Relaxed structures from a DFT study of atomic O adsorbed on Ir(111) precovered with 6.8 CN per nm²

They can include metastable forms and reference structures, such as a clean host or a free molecule. Learned potentials proposed many of the starting structures, and made any amorphous part.

A slab (C7Ir96N7O), relaxed in rev-vdW-DF2 with the first 64 atoms held:
111
Lattice="10.9144 0 0 -5.4572 9.4522 0 0 0 27.5" pbc="T T F"
Ir 1.364 0.788 6
Ir 4.093 0.788 6
Ir 6.822 0.788 6
Ir 9.55 0.788 6
Ir 0 3.151 6
Ir 2.729 3.151 6
Ir 5.457 3.151 6
Ir 8.186 3.151 6
Ir -1.364 5.514 6
Ir 1.364 5.514 6
Ir 4.093 5.514 6
Ir 6.822 5.514 6
Ir -2.729 7.877 6
Ir 0 7.877 6
Ir 2.729 7.877 6
Ir 5.457 7.877 6
Ir 0 0 8.228
Ir 2.729 0 8.228
Ir 5.457 0 8.228
Ir 8.186 0 8.228
Ir -1.364 2.363 8.228
Ir 1.364 2.363 8.228
Ir 4.093 2.363 8.228
Ir 6.822 2.363 8.228
Ir -2.729 4.726 8.228
Ir 0 4.726 8.228
Ir 2.729 4.726 8.228
Ir 5.457 4.726 8.228
Ir -4.093 7.089 8.228
Ir -1.364 7.089 8.228
Ir 1.364 7.089 8.228
Ir 4.093 7.089 8.228
Ir 0 1.575 10.456
Ir 2.729 1.575 10.456
Ir 5.457 1.575 10.456
Ir 8.186 1.575 10.456
Ir -1.364 3.938 10.456
Ir 1.364 3.938 10.456
Ir 4.093 3.938 10.456
Ir 6.822 3.938 10.456
Ir -2.729 6.301 10.456
Ir 0 6.301 10.456
Ir 2.729 6.301 10.456
Ir 5.457 6.301 10.456
Ir -4.093 8.665 10.456
Ir -1.364 8.665 10.456
Ir 1.364 8.665 10.456
Ir 4.093 8.665 10.456
Ir 1.364 0.788 12.684
Ir 4.093 0.788 12.684
Ir 6.822 0.788 12.684
Ir 9.55 0.788 12.684
Ir 0 3.151 12.684
Ir 2.729 3.151 12.684
Ir 5.457 3.151 12.684
Ir 8.186 3.151 12.684
Ir -1.364 5.514 12.684
Ir 1.364 5.514 12.684
Ir 4.093 5.514 12.684
Ir 6.822 5.514 12.684
Ir -2.729 7.877 12.684
Ir 0 7.877 12.684
Ir 2.729 7.877 12.684
Ir 5.457 7.877 12.684
Ir 5.461 0.001 14.9
Ir 8.179 0.002 14.925
Ir 6.81 2.349 14.886
Ir 9.55 2.349 14.88
Ir 1.37 2.362 14.901
Ir 4.092 2.364 14.943
Ir 2.729 4.707 14.925
Ir 5.473 4.716 14.919
Ir 8.185 4.721 14.916
Ir -1.368 7.072 14.909
Ir 1.372 7.085 14.888
Ir 4.107 7.091 14.899
Ir 6.82 7.085 14.946
Ir -2.722 9.444 14.882
Ir 5.456 9.431 14.909
Ir -0.031 4.724 14.955
Ir -0.009 1.543 17.023
Ir 2.727 6.298 17.026
Ir -1.374 8.654 17.023
Ir 2.731 1.576 17.147
Ir 8.177 1.552 17.119
Ir 1.414 3.931 17.125
Ir 4.088 3.904 17.115
Ir 6.841 3.903 17.079
Ir 0.001 6.301 17.107
Ir 5.464 6.306 17.146
Ir -4.11 8.632 17.124
Ir 1.369 8.683 17.135
Ir 5.436 1.553 17.18
Ir -2.731 6.326 17.184
Ir 4.079 8.676 17.169
Ir -1.344 3.945 17.302
O 8.091 3.082 18.452
C 2.136 0.617 18.742
C 4.76 5.394 18.735
C 0.82 7.705 18.738
C -0.04 3.774 18.764
C 5.451 1.484 19.128
C -2.782 6.208 19.129
C 3.987 8.753 19.119
N 4.193 4.526 19.346
N 0.349 6.786 19.355
N -3.831 9.166 19.354
N 0.934 3.662 19.454
N 5.454 1.4 20.299
N -2.836 6.08 20.295
N 3.884 8.81 20.286

A slab (C7Ir96N7O), relaxed in rev-vdW-DF2 with the first 64 atoms held:
111
Lattice="10.9144 0 0 -5.4572 9.4522 0 0 0 27.5" pbc="T T F"
Ir 1.364 0.788 6
Ir 4.093 0.788 6
Ir 6.822 0.788 6
Ir 9.55 0.788 6
Ir 0 3.151 6
Ir 2.729 3.151 6
Ir 5.457 3.151 6
Ir 8.186 3.151 6
Ir -1.364 5.514 6
Ir 1.364 5.514 6
Ir 4.093 5.514 6
Ir 6.822 5.514 6
Ir -2.729 7.877 6
Ir 0 7.877 6
Ir 2.729 7.877 6
Ir 5.457 7.877 6
Ir 0 0 8.228
Ir 2.729 0 8.228
Ir 5.457 0 8.228
Ir 8.186 0 8.228
Ir -1.364 2.363 8.228
Ir 1.364 2.363 8.228
Ir 4.093 2.363 8.228
Ir 6.822 2.363 8.228
Ir -2.729 4.726 8.228
Ir 0 4.726 8.228
Ir 2.729 4.726 8.228
Ir 5.457 4.726 8.228
Ir -4.093 7.089 8.228
Ir -1.364 7.089 8.228
Ir 1.364 7.089 8.228
Ir 4.093 7.089 8.228
Ir 0 1.575 10.456
Ir 2.729 1.575 10.456
Ir 5.457 1.575 10.456
Ir 8.186 1.575 10.456
Ir -1.364 3.938 10.456
Ir 1.364 3.938 10.456
Ir 4.093 3.938 10.456
Ir 6.822 3.938 10.456
Ir -2.729 6.301 10.456
Ir 0 6.301 10.456
Ir 2.729 6.301 10.456
Ir 5.457 6.301 10.456
Ir -4.093 8.665 10.456
Ir -1.364 8.665 10.456
Ir 1.364 8.665 10.456
Ir 4.093 8.665 10.456
Ir 1.364 0.788 12.684
Ir 4.093 0.788 12.684
Ir 6.822 0.788 12.684
Ir 9.55 0.788 12.684
Ir 0 3.151 12.684
Ir 2.729 3.151 12.684
Ir 5.457 3.151 12.684
Ir 8.186 3.151 12.684
Ir -1.364 5.514 12.684
Ir 1.364 5.514 12.684
Ir 4.093 5.514 12.684
Ir 6.822 5.514 12.684
Ir -2.729 7.877 12.684
Ir 0 7.877 12.684
Ir 2.729 7.877 12.684
Ir 5.457 7.877 12.684
Ir 6.812 2.346 14.882
Ir 9.549 2.346 14.876
Ir 1.376 2.364 14.899
Ir 4.096 2.363 14.939
Ir 2.728 4.715 14.918
Ir 5.463 4.706 14.929
Ir 8.19 4.713 14.91
Ir -1.358 7.066 14.919
Ir 1.391 7.077 14.918
Ir 4.106 7.081 14.926
Ir 6.816 7.092 14.913
Ir -2.709 9.448 14.876
Ir 0.023 9.448 14.897
Ir 2.733 9.44 14.926
Ir 5.455 9.436 14.898
Ir -0.018 4.722 14.954
Ir 0.004 1.541 17.019
Ir -1.36 8.654 17.021
Ir 8.19 1.543 17.118
Ir 2.743 1.57 17.144
Ir 1.396 3.9 17.104
Ir 4.122 3.888 17.128
Ir 6.835 3.876 17.075
Ir -2.686 6.326 17.126
Ir -0.006 6.29 17.111
Ir 2.775 6.277 17.13
Ir 5.508 6.313 17.131
Ir -4.079 8.669 17.099
Ir 1.391 8.665 17.14
Ir 5.448 1.548 17.183
Ir 4.101 8.684 17.166
Ir -1.337 3.942 17.289
O 8.1 3.076 18.446
C 3.376 5.327 18.746
C 6.651 6.172 18.731
C 0.677 7.762 18.731
C 2.181 0.616 18.753
C -0.062 3.77 18.776
C 5.468 1.482 19.132
C 4.034 8.75 19.119
N 3.886 4.445 19.382
N -3.246 6.137 19.371
N 0.104 6.909 19.356
N -3.762 9.168 19.383
N 0.852 3.623 19.532
N 5.475 1.399 20.302
N 3.956 8.786 20.289

A slab (C7Ir96N7O), relaxed in rev-vdW-DF2 with the first 64 atoms held:
111
Lattice="10.9144 0 0 -5.4572 9.4522 0 0 0 27.5" pbc="T T F"
Ir 1.364 0.788 6
Ir 4.093 0.788 6
Ir 6.822 0.788 6
Ir 9.55 0.788 6
Ir 0 3.151 6
Ir 2.729 3.151 6
Ir 5.457 3.151 6
Ir 8.186 3.151 6
Ir -1.364 5.514 6
Ir 1.364 5.514 6
Ir 4.093 5.514 6
Ir 6.822 5.514 6
Ir -2.729 7.877 6
Ir 0 7.877 6
Ir 2.729 7.877 6
Ir 5.457 7.877 6
Ir 0 0 8.228
Ir 2.729 0 8.228
Ir 5.457 0 8.228
Ir 8.186 0 8.228
Ir -1.364 2.363 8.228
Ir 1.364 2.363 8.228
Ir 4.093 2.363 8.228
Ir 6.822 2.363 8.228
Ir -2.729 4.726 8.228
Ir 0 4.726 8.228
Ir 2.729 4.726 8.228
Ir 5.457 4.726 8.228
Ir -4.093 7.089 8.228
Ir -1.364 7.089 8.228
Ir 1.364 7.089 8.228
Ir 4.093 7.089 8.228
Ir 0 1.575 10.456
Ir 2.729 1.575 10.456
Ir 5.457 1.575 10.456
Ir 8.186 1.575 10.456
Ir -1.364 3.938 10.456
Ir 1.364 3.938 10.456
Ir 4.093 3.938 10.456
Ir 6.822 3.938 10.456
Ir -2.729 6.301 10.456
Ir 0 6.301 10.456
Ir 2.729 6.301 10.456
Ir 5.457 6.301 10.456
Ir -4.093 8.665 10.456
Ir -1.364 8.665 10.456
Ir 1.364 8.665 10.456
Ir 4.093 8.665 10.456
Ir 1.364 0.788 12.684
Ir 4.093 0.788 12.684
Ir 6.822 0.788 12.684
Ir 9.55 0.788 12.684
Ir 0 3.151 12.684
Ir 2.729 3.151 12.684
Ir 5.457 3.151 12.684
Ir 8.186 3.151 12.684
Ir -1.364 5.514 12.684
Ir 1.364 5.514 12.684
Ir 4.093 5.514 12.684
Ir 6.822 5.514 12.684
Ir -2.729 7.877 12.684
Ir 0 7.877 12.684
Ir 2.729 7.877 12.684
Ir 5.457 7.877 12.684
Ir 2.735 0 14.888
Ir 5.461 0.007 14.902
Ir 8.181 0.006 14.923
Ir -1.358 2.358 14.876
Ir 1.372 2.367 14.905
Ir 4.088 2.367 14.933
Ir 6.808 2.355 14.889
Ir -0.014 4.732 14.943
Ir 2.725 4.713 14.91
Ir 5.46 4.715 14.919
Ir 8.179 4.734 14.891
Ir -1.364 7.078 14.917
Ir 1.371 7.086 14.888
Ir 4.104 7.091 14.918
Ir 5.459 9.436 14.919
Ir 6.811 7.09 14.963
Ir -0.014 1.582 17.038
Ir 2.715 6.299 17.029
Ir -1.373 8.662 17.027
Ir 2.73 1.591 17.145
Ir 8.183 1.566 17.12
Ir -1.368 3.931 17.131
Ir 4.078 3.921 17.145
Ir 6.85 3.917 17.084
Ir -0.021 6.272 17.118
Ir 5.463 6.321 17.125
Ir -4.108 8.644 17.128
Ir 1.365 8.683 17.131
Ir 5.438 1.562 17.176
Ir 1.339 3.935 17.172
Ir -2.73 6.319 17.189
Ir 4.076 8.683 17.165
O 8.203 3.129 18.428
C 2.16 0.603 18.735
C 4.545 4.97 18.734
C 0.799 7.7 18.727
C 5.435 1.553 19.126
C 1.244 3.773 19.115
C -2.724 6.181 19.128
C 3.98 8.894 19.103
N 5.023 5.891 19.345
N 0.323 6.782 19.344
N -3.797 9.141 19.342
N 5.409 1.538 20.299
N 1.189 3.612 20.277
N -2.724 6.057 20.297
N 3.869 9.074 20.259

A slab (C7Ir96N7O), relaxed in rev-vdW-DF2 with the first 64 atoms held:
111
Lattice="10.9144 0 0 -5.4572 9.4522 0 0 0 27.5" pbc="T T F"
Ir 1.364 0.788 6
Ir 4.093 0.788 6
Ir 6.822 0.788 6
Ir 9.55 0.788 6
Ir 0 3.151 6
Ir 2.729 3.151 6
Ir 5.457 3.151 6
Ir 8.186 3.151 6
Ir -1.364 5.514 6
Ir 1.364 5.514 6
Ir 4.093 5.514 6
Ir 6.822 5.514 6
Ir -2.729 7.877 6
Ir 0 7.877 6
Ir 2.729 7.877 6
Ir 5.457 7.877 6
Ir 0 0 8.228
Ir 2.729 0 8.228
Ir 5.457 0 8.228
Ir 8.186 0 8.228
Ir -1.364 2.363 8.228
Ir 1.364 2.363 8.228
Ir 4.093 2.363 8.228
Ir 6.822 2.363 8.228
Ir -2.729 4.726 8.228
Ir 0 4.726 8.228
Ir 2.729 4.726 8.228
Ir 5.457 4.726 8.228
Ir -4.093 7.089 8.228
Ir -1.364 7.089 8.228
Ir 1.364 7.089 8.228
Ir 4.093 7.089 8.228
Ir 0 1.575 10.456
Ir 2.729 1.575 10.456
Ir 5.457 1.575 10.456
Ir 8.186 1.575 10.456
Ir -1.364 3.938 10.456
Ir 1.364 3.938 10.456
Ir 4.093 3.938 10.456
Ir 6.822 3.938 10.456
Ir -2.729 6.301 10.456
Ir 0 6.301 10.456
Ir 2.729 6.301 10.456
Ir 5.457 6.301 10.456
Ir -4.093 8.665 10.456
Ir -1.364 8.665 10.456
Ir 1.364 8.665 10.456
Ir 4.093 8.665 10.456
Ir 1.364 0.788 12.684
Ir 4.093 0.788 12.684
Ir 6.822 0.788 12.684
Ir 9.55 0.788 12.684
Ir 0 3.151 12.684
Ir 2.729 3.151 12.684
Ir 5.457 3.151 12.684
Ir 8.186 3.151 12.684
Ir -1.364 5.514 12.684
Ir 1.364 5.514 12.684
Ir 4.093 5.514 12.684
Ir 6.822 5.514 12.684
Ir -2.729 7.877 12.684
Ir 0 7.877 12.684
Ir 2.729 7.877 12.684
Ir 5.457 7.877 12.684
Ir -1.34 2.349 14.888
Ir 6.827 2.349 14.879
Ir 1.374 2.356 14.901
Ir 4.109 2.355 14.914
Ir -2.711 4.733 14.89
Ir 0.005 4.71 14.927
Ir 2.732 4.723 14.888
Ir 5.465 4.705 14.928
Ir -4.081 7.092 14.908
Ir 1.367 7.081 14.907
Ir 4.116 7.085 14.918
Ir -2.718 9.447 14.884
Ir 0.007 9.43 14.939
Ir 5.458 9.434 14.936
Ir 2.739 9.451 14.917
Ir -1.351 7.076 14.956
Ir 2.758 1.558 17.033
Ir 2.772 6.275 17.037
Ir 8.22 1.583 17.088
Ir -1.32 3.911 17.125
Ir 1.371 3.918 17.145
Ir 4.15 3.922 17.118
Ir 6.844 3.871 17.09
Ir -2.683 6.271 17.116
Ir 5.464 6.27 17.144
Ir -1.298 8.649 17.128
Ir 4.155 8.646 17.117
Ir -4.075 8.674 17.138
Ir 1.382 8.659 17.144
Ir 0.042 1.552 17.164
Ir 5.459 1.553 17.173
Ir 0.023 6.266 17.164
O 8.229 3.136 18.417
C 2.529 3.926 18.727
C 6.601 6.053 18.725
C 2.536 8.479 18.722
C -2.923 8.845 18.713
C 0.087 1.583 19.116
C 5.649 1.608 19.112
C 0.152 6.221 19.114
N 3.558 4.005 19.348
N -3.284 5.994 19.345
N 3.564 8.388 19.343
N -1.895 8.873 19.342
N 0.154 1.604 20.287
N 5.828 1.657 20.272
N 0.293 6.183 20.278

A slab (C7Ir96N7O), relaxed in rev-vdW-DF2 with the first 64 atoms held:
111
Lattice="10.9144 0 0 -5.4572 9.4522 0 0 0 27.5" pbc="T T F"
Ir 1.364 0.788 6
Ir 4.093 0.788 6
Ir 6.822 0.788 6
Ir 9.55 0.788 6
Ir 0 3.151 6
Ir 2.729 3.151 6
Ir 5.457 3.151 6
Ir 8.186 3.151 6
Ir -1.364 5.514 6
Ir 1.364 5.514 6
Ir 4.093 5.514 6
Ir 6.822 5.514 6
Ir -2.729 7.877 6
Ir 0 7.877 6
Ir 2.729 7.877 6
Ir 5.457 7.877 6
Ir 0 0 8.228
Ir 2.729 0 8.228
Ir 5.457 0 8.228
Ir 8.186 0 8.228
Ir -1.364 2.363 8.228
Ir 1.364 2.363 8.228
Ir 4.093 2.363 8.228
Ir 6.822 2.363 8.228
Ir -2.729 4.726 8.228
Ir 0 4.726 8.228
Ir 2.729 4.726 8.228
Ir 5.457 4.726 8.228
Ir -4.093 7.089 8.228
Ir -1.364 7.089 8.228
Ir 1.364 7.089 8.228
Ir 4.093 7.089 8.228
Ir 0 1.575 10.456
Ir 2.729 1.575 10.456
Ir 5.457 1.575 10.456
Ir 8.186 1.575 10.456
Ir -1.364 3.938 10.456
Ir 1.364 3.938 10.456
Ir 4.093 3.938 10.456
Ir 6.822 3.938 10.456
Ir -2.729 6.301 10.456
Ir 0 6.301 10.456
Ir 2.729 6.301 10.456
Ir 5.457 6.301 10.456
Ir -4.093 8.665 10.456
Ir -1.364 8.665 10.456
Ir 1.364 8.665 10.456
Ir 4.093 8.665 10.456
Ir 1.364 0.788 12.684
Ir 4.093 0.788 12.684
Ir 6.822 0.788 12.684
Ir 9.55 0.788 12.684
Ir 0 3.151 12.684
Ir 2.729 3.151 12.684
Ir 5.457 3.151 12.684
Ir 8.186 3.151 12.684
Ir -1.364 5.514 12.684
Ir 1.364 5.514 12.684
Ir 4.093 5.514 12.684
Ir 6.822 5.514 12.684
Ir -2.729 7.877 12.684
Ir 0 7.877 12.684
Ir 2.729 7.877 12.684
Ir 5.457 7.877 12.684
Ir 2.734 0.005 14.875
Ir 10.912 0 14.906
Ir 6.819 2.349 14.887
Ir -1.349 2.353 14.894
Ir 1.368 2.368 14.924
Ir 4.096 2.362 14.934
Ir -2.713 4.727 14.891
Ir 0.007 4.713 14.93
Ir 2.737 4.719 14.887
Ir 5.464 4.711 14.924
Ir -4.093 7.093 14.886
Ir -1.356 7.077 14.947
Ir 1.376 7.083 14.892
Ir 4.107 7.087 14.911
Ir 0.016 9.438 14.936
Ir 2.731 9.449 14.942
Ir 2.783 6.304 17.039
Ir -4.099 8.666 17.035
Ir 2.733 1.554 17.122
Ir 8.206 1.566 17.126
Ir -1.32 3.947 17.137
Ir 1.368 3.937 17.147
Ir 4.144 3.944 17.119
Ir 6.841 3.892 17.085
Ir -2.696 6.308 17.121
Ir 5.469 6.286 17.138
Ir -1.372 8.647 17.09
Ir 1.407 8.677 17.127
Ir 0.019 1.562 17.165
Ir 5.484 1.572 17.168
Ir -0.004 6.274 17.158
Ir 4.112 8.659 17.162
O 8.221 3.15 18.41
C 3.029 0.441 18.707
C 2.525 4.09 18.725
C 6.609 6.179 18.732
C 0.627 7.234 18.739
C 5.657 1.706 19.105
C 0.072 1.754 19.108
C 4.206 8.39 19.097
N 3.547 4.229 19.349
N 1.188 8.113 19.343
N -2.035 8.933 19.32
N -3.276 6.165 19.354
N 4.303 8.142 20.24
N 5.766 1.823 20.269
N 0.152 1.937 20.265

A slab (C7Ir96N7), relaxed in rev-vdW-DF2 with the first 64 atoms held:
110
Lattice="10.9144 0 0 -5.4572 9.4522 0 0 0 27.5" pbc="T T F"
Ir 1.364 0.788 6
Ir 4.093 0.788 6
Ir 6.822 0.788 6
Ir 9.55 0.788 6
Ir 0 3.151 6
Ir 2.729 3.151 6
Ir 5.457 3.151 6
Ir 8.186 3.151 6
Ir -1.364 5.514 6
Ir 1.364 5.514 6
Ir 4.093 5.514 6
Ir 6.822 5.514 6
Ir -2.729 7.877 6
Ir 0 7.877 6
Ir 2.729 7.877 6
Ir 5.457 7.877 6
Ir 0 0 8.228
Ir 2.729 0 8.228
Ir 5.457 0 8.228
Ir 8.186 0 8.228
Ir -1.364 2.363 8.228
Ir 1.364 2.363 8.228
Ir 4.093 2.363 8.228
Ir 6.822 2.363 8.228
Ir -2.729 4.726 8.228
Ir 0 4.726 8.228
Ir 2.729 4.726 8.228
Ir 5.457 4.726 8.228
Ir -4.093 7.089 8.228
Ir -1.364 7.089 8.228
Ir 1.364 7.089 8.228
Ir 4.093 7.089 8.228
Ir 0 1.575 10.456
Ir 2.729 1.575 10.456
Ir 5.457 1.575 10.456
Ir 8.186 1.575 10.456
Ir -1.364 3.938 10.456
Ir 1.364 3.938 10.456
Ir 4.093 3.938 10.456
Ir 6.822 3.938 10.456
Ir -2.729 6.301 10.456
Ir 0 6.301 10.456
Ir 2.729 6.301 10.456
Ir 5.457 6.301 10.456
Ir -4.093 8.665 10.456
Ir -1.364 8.665 10.456
Ir 1.364 8.665 10.456
Ir 4.093 8.665 10.456
Ir 1.364 0.788 12.684
Ir 4.093 0.788 12.684
Ir 6.822 0.788 12.684
Ir 9.55 0.788 12.684
Ir 0 3.151 12.684
Ir 2.729 3.151 12.684
Ir 5.457 3.151 12.684
Ir 8.186 3.151 12.684
Ir -1.364 5.514 12.684
Ir 1.364 5.514 12.684
Ir 4.093 5.514 12.684
Ir 6.822 5.514 12.684
Ir -2.729 7.877 12.684
Ir 0 7.877 12.684
Ir 2.729 7.877 12.684
Ir 5.457 7.877 12.684
Ir -1.34 2.343 14.902
Ir 1.379 2.35 14.902
Ir 4.114 2.354 14.916
Ir 6.835 2.364 14.921
Ir -2.707 4.725 14.887
Ir 0.025 4.718 14.909
Ir 2.735 4.721 14.884
Ir 5.455 4.714 14.916
Ir -4.077 7.091 14.902
Ir 1.371 7.084 14.9
Ir 4.118 7.09 14.914
Ir -5.448 9.436 14.945
Ir -2.718 9.448 14.896
Ir 0.01 9.429 14.938
Ir 2.738 9.44 14.893
Ir -1.35 7.081 14.95
Ir 2.768 1.553 17.037
Ir 2.764 6.276 17.031
Ir 5.499 1.566 17.15
Ir 8.229 1.588 17.061
Ir -1.305 3.899 17.051
Ir 1.382 3.919 17.148
Ir 4.14 3.915 17.114
Ir 6.902 3.883 17.094
Ir -2.648 6.237 17.094
Ir 5.43 6.298 17.128
Ir 1.38 8.646 17.146
Ir 4.158 8.643 17.125
Ir -1.299 8.658 17.134
Ir 0.016 1.563 17.174
Ir 0.035 6.27 17.171
Ir -4.071 8.661 17.161
C 6.567 5.66 18.564
C 2.537 3.883 18.73
C 2.539 8.492 18.718
C -2.921 8.714 18.74
C 5.964 1.689 19.046
C 0.059 1.629 19.126
N 7.554 5.165 19.094
C 0.079 6.184 19.121
N 3.564 8.427 19.349
N 3.565 3.927 19.356
N -1.89 8.785 19.36
N 6.353 1.788 20.152
N 0.124 1.685 20.296
N 0.133 6.113 20.291
